DFT (PBEsol) predicts that In₃CuSr₂ (Cm, no. 8) has a DOS within ~0.2 eV of EF of 0.567 states/eV per atom, a polycrystalline shear modulus in the Voigt-Reuss-Hill approximation of 23.18 GPa, an E_Hill of 59.20 GPa, a polarization-averaged intraband plasma energy of 3.408 eV, a direction-averaged ρλ of 19.86 10⁻¹⁶ Ω m² and a νH of 0.277. HSE06 hybrid DFT gives CuCrTe₄ (P2/m, no. 10) (-1.5% (100) biaxial strain) a DOS within ~0.2 eV of EF of 0.200 states/eV per atom, a spin polarisation in the vicinity of the Fermi level of 13.76 %, a largest atomic spin magnetic moment of 3.348 Bohr magnetons, an E_strain of 3.360 meV per atom and a direction-averaged in-plane stress σip (positive for tension) of -1.338 GPa. HSE06 hybrid DFT gives GaZnHfMg (Pmmm, no. 47) (same cell size and shape as MgTiZnGa) a DOS within ~0.2 eV of EF of 0.241 states/eV per atom and a mean Fermi velocity ⟨vF⟩ of 7.784 10⁵ m/s. r2SCAN meta-GGA predicts that PdIrO₄ (Cmmm, no. 65) (+2.25% (001) biaxial strain) has a DOS within ~0.2 eV of EF of 0.342 states/eV per atom, a spin polarisation in the vicinity of the Fermi level of -0.89 %, a largest atomic spin magnetic moment of 0.515 Bohr magnetons, an E_strain of 11.62 meV per atom and a direction-averaged in-plane stress σip (positive for tension) of 7.327 GPa. HSE06 hybrid DFT gives ordered ZnIn₀.₅Ga₀.₅ (P4/mmm, no. 123) a DOS within ~0.2 eV of EF of 0.280 states/eV per atom, an elastic stiffness c11 of 66.74 GPa, an elastic stiffness c12 of 47.65 GPa, an elastic stiffness c13 of 38.25 GPa, an elastic stiffness c33 of 104.4 GPa and an elastic stiffness c44 of -5.62 GPa. AM05 predicts that NbTa₂Si (Ama2, no. 40) has a DOS within ~0.2 eV of EF of 1.094 states/eV per atom. HSE06+D3(BJ) gives Sn₃SSe₃Te₂ (P3m1, no. 156) a DOS within ~0.2 eV of EF of 0.087 states/eV per atom. DFT (PBEsol) gives Hf₂N (R3̄m, no. 166) a DOS within ~0.2 eV of EF of 0.701 states/eV per atom, a mean Fermi velocity ⟨vF⟩ of 3.935 10⁵ m/s, a polarization-averaged intraband plasma energy of 4.831 eV, a Drude plasma energy ħω_p along the c axis of 5.220 eV, a direction-averaged ρλ of 9.927 10⁻¹⁶ Ω m² and a resistivity–mean free path product in the basal plane of 11.38 10⁻¹⁶ Ω m². optB88-vdW gives Pd5Sn (R32) (on the lattice of Au5Sn) a DOS within ~0.2 eV of EF of 0.846 states/eV per atom. LDA (VWN) gives In₄CuAg (P4/mmm, no. 123) a DOS within ~0.2 eV of EF of 0.360 states/eV per atom. DFT-LDA predicts that MoTi2Al (Fm-3m) (on the lattice of MoMn2Al) has a DOS within ~0.2 eV of EF of 0.707 states/eV per atom and a mean Fermi velocity ⟨vF⟩ of 3.241 10⁵ m/s. WC predicts that RuAuBi2O6 (R3) has a DOS within ~0.2 eV of EF of 0.487 states/eV per atom, a spin polarisation in the vicinity of the Fermi level of -4.31 % and a largest atomic spin magnetic moment of 0.164 Bohr magnetons. r2SCAN meta-GGA gives MoPt (Pmma) (+2.4% shear strain between [010] and [001]) a DOS within ~0.2 eV of EF of 0.657 states/eV per atom, a mean Fermi velocity ⟨vF⟩ of 4.008 10⁵ m/s, an E_strain of 3.699 meV per atom and a shear stress of 3.202 GPa. SCAN+rVV10 predicts that AlY₂Si₂ (Immm, no. 71) has a DOS within ~0.2 eV of EF of 0.453 states/eV per atom. N12 predicts that CdRbCs₂F₆ (C2/m, no. 12) has a DOS within ~0.2 eV of EF of 0.935 states/eV per atom. HSE06 hybrid DFT predicts that LiZrMg₂ (P4/mmm, no. 123) (same cell size and shape as Mg₂ZrCu) has a DOS within ~0.2 eV of EF of 0.624 states/eV per atom and a mean Fermi velocity ⟨vF⟩ of 5.158 10⁵ m/s. r2SCAN+D3(BJ)-ATM gives MoVSi₄ (C2/m, no. 12) a DOS within ~0.2 eV of EF of 0.330 states/eV per atom. SOGGA predicts that TiZrGe₂Si₂ (C2/m, no. 12) has a DOS within ~0.2 eV of EF of 0.579 states/eV per atom. HSE06 hybrid DFT predicts that Sc₂Ba₂P₂C (I4/mmm, no. 139) (same cell size and shape as Ba₂Sc₂P₂O) has a DOS within ~0.2 eV of EF of 0.193 states/eV per atom. SCAN predicts that In2Al2PSb3 (P3m1) (on the lattice of In2Al2PAs3) has a DOS within ~0.2 eV of EF of 0.113 states/eV per atom. r2SCAN meta-GGA predicts that NiB (Cmcm, no. 63) (under uniaxial strain of -4.5% in the [010] direction, other dimensions fixed) has a DOS within ~0.2 eV of EF of 0.271 states/eV per atom, a mean Fermi velocity ⟨vF⟩ of 4.753 10⁵ m/s, an E_strain of 29.67 meV per atom and a tension-positive uniaxial stress of -28.58 GPa. r2SCAN+SOC predicts that In₅Ge (Cmmm, no. 65) (same cell size and shape as In₅Sn) has a DOS within ~0.2 eV of EF of 0.471 states/eV per atom. r2SCAN meta-GGA predicts that ZnPtMo (P4mm, no. 99) has a DOS within ~0.2 eV of EF of 0.562 states/eV per atom, a polarization-averaged intraband plasma energy of 5.344 eV, a basal-plane Drude plasma energy ħω_p of 5.759 eV, a Drude plasma energy ħω_p along the c axis of 4.396 eV, a direction-averaged ρλ of 10.92 10⁻¹⁶ Ω m² and a resistivity–mean free path product in the basal plane of 9.346 10⁻¹⁶ Ω m². BEEF-vdW gives CuW₄ (I4/mmm, no. 139) a DOS within ~0.2 eV of EF of 0.871 states/eV per atom. optB86b-vdW predicts that Nb₂Zr₂CN (P3m1, no. 156) (same cell size and shape as Ta₂Nb₂CN) has a DOS within ~0.2 eV of EF of 0.599 states/eV per atom. r2SCAN meta-GGA gives AlMgBa (I4/mmm, no. 139) (+2% axial strain in the [110] direction) a DOS within ~0.2 eV of EF of 0.654 states/eV per atom, an E_strain of 1.977 meV per atom and a tension-positive uniaxial stress of 0.922 GPa. DFT (PBEsol) predicts that LiIr (P-6m2) has a DOS within ~0.2 eV of EF of 0.636 states/eV per atom, a polarization-averaged intraband plasma energy of 7.093 eV, a basal-plane Drude plasma energy ħω_p of 8.679 eV, a Drude plasma energy ħω_p along the c axis of 0.515 eV, a direction-averaged ρλ of 7.936 10⁻¹⁶ Ω m² and a resistivity–mean free path product in the basal plane of 5.307 10⁻¹⁶ Ω m². r2SCAN meta-GGA predicts that Ag4CuIn (P3m1) has a DOS within ~0.2 eV of EF of 0.261 states/eV per atom, a polarization-averaged intraband plasma energy of 7.406 eV, a basal-plane Drude plasma energy ħω_p of 7.308 eV, a Drude plasma energy ħω_p along the c axis of 7.598 eV, a direction-averaged ρλ of 11.05 10⁻¹⁶ Ω m² and a resistivity–mean free path product in the basal plane of 10.68 10⁻¹⁶ Ω m². r2SCAN+SOC gives Cu3Au-type Pd₃Mn a DOS within ~0.2 eV of EF of 0.783 states/eV per atom, a largest atomic spin magnetic moment of 4.143 Bohr magnetons and a largest absolute orbital contribution to an atom's magnetic moment of 0.016 Bohr magnetons. In experiments on Pd3Mn (phase not stated), the ordered moment is 4 μB (for Mn, neutron diffraction). BEEF-vdW gives Zn₂PtSi (P6₃/mmc, no. 194) (same cell size and shape as PtZn₂Al) a DOS within ~0.2 eV of EF of 0.237 states/eV per atom. HSE06 hybrid DFT gives Y₄AsS₃ (I4/mmm, no. 139) (same cell size and shape as Y₄SbS₃) a DOS within ~0.2 eV of EF of 0.362 states/eV per atom. r2SCAN meta-GGA gives WVSi₂C₄ (P3m1, no. 156) (same cell size and shape as HfWSi₂C₄) a DOS within ~0.2 eV of EF of 0.386 states/eV per atom.